Calculated properties

GGA-PBEsol predicts that KNaCdSnS₄ in I-4 has an electron band mass of 0.28 m_e.
rSCAN predicts that CaCd₂C₃N₆ in C2/m has an electron band mass of 0.69 m_e.
GGA-PBEsol predicts that ordered Cd₀.₇₅Zn₀.₂₅Te in Pmm2 has an electron band mass of 0.06 m_e.
GGA-PBEsol gives LiNaGeF₆ in P312 an electron band mass of 0.72 m_e.
r²SCAN predicts that YInF₆ in Fm-3m has an electron band mass of 0.66 m_e.
r²SCAN predicts that ordered Rb₀.₆Na₀.₄I in Immm has an electron band mass of 0.31 m_e.
r2SCAN+rVV10 predicts that FrAlS2 in C2/c has an electron band mass of 0.29 m_e.
vdW-DF2 gives NaLi2N9 in C2/m an electron band mass of 1.44 m_e.
MGGAC predicts that ordered HgPbTe₁.₅Se₀.₅ in Fmm2 (remark: doubtful) has an electron band mass of 0.25 m_e.
SG4 predicts that Ca₂AsPS₆ in R3 has an electron band mass of 0.85 m_e.
vdW-DF2 gives MgZnSn2Se3Te in Cm an electron band mass of 0.26 m_e.
r²SCAN predicts that half-Heusler LiCaP in F-43m has an electron band mass of 0.63 m_e.
r2SCAN+rVV10 predicts that ordered Na₀.₅Li₁.₅BeTe₁.₅S₀.₅ in Cm has an electron band mass of 0.73 m_e.
r²SCAN gives TaRuAs in F-43m (remark: doubtful) an electron band mass of 0.25 m_e.
BLYP+D3(BJ) predicts that CaBi₂O₆ in P-31m (remark: doubtful: it relaxed to a cell whose proportions differ from the given one's by over 8%) has an electron band mass of 0.24 m_e.
r²SCAN gives Zn4CdS3Te2 in P1 an electron band mass of 0.15 m_e.
r²SCAN predicts that ordered Cd₀.₅Zn₀.₅In₂O₄ in R3m has an electron band mass of 0.19 m_e.
SCAN predicts that AlNbO₄ (aluminium niobate) in I-4m2 (remark: doubtful) has an electron band mass of 0.57 m_e.
TASK predicts that ordered Cs₀.₂₅K₀.₇₅H in I4/mmm has an electron band mass of 0.61 m_e.
optB88-vdW predicts that ordered Ba₀.₅Sr₂.₅SiO₅ in Fmm2 has an electron band mass of 0.43 m_e.
r²SCAN gives Zn5SeTe4 in I-4m2 an electron band mass of 0.12 m_e.
r2SCAN+SOC gives Sr₃BN₃ in P4/mmm an electron band mass of 0.32 m_e.
r2SCAN+D3(BJ) gives Sr₂H₂BrI in P4mm (remark: doubtful) an electron band mass of 0.52 m_e.
r²SCAN gives ordered In₀.₅Ga₀.₅Y₂N₃ in Cm an electron band mass of 0.27 m_e.
HSE gives Mg₂ZnSeTe₂ in I-4m2 an electron band mass of 0.17 m_e.
GGA-PBEsol gives Sn7PbO12 in P1 an electron band mass of 0.91 m_e.
r2SCAN+rVV10 gives PbLu₂O₄ in Cmcm an electron band mass of 0.44 m_e.
r²SCAN predicts that Al3InP3Sb in Pmm2 has an electron band mass of 0.30 m_e.
PBEsol+D3 gives ZnAl₂Se₃S in Cm an electron band mass of 0.24 m_e.
GGA-PBEsol predicts that CaCdOTe in P6₃mc has an electron band mass of 0.15 m_e.
PBEsol+D3(BJ) predicts that SrCaNH in R3m has an electron band mass of 0.67 m_e.
LDA predicts that ZnMoO₄ (zinc molybdate) in I4₁/a has an electron band mass of 0.98 m_e.